{"compound": "InGaZnO4 in the amorphous phase", "system": "Zn atom (bonded to 3 O at 1.88 to 1.89 Å), defect-free quenched configuration #3", "method": "r²SCAN", "remark": "such values missed their lab check; a learned potential made the glass", "zinc-67 quadrupolar coupling C_Q [MHz]": 51.9, "ηQ": 0.04}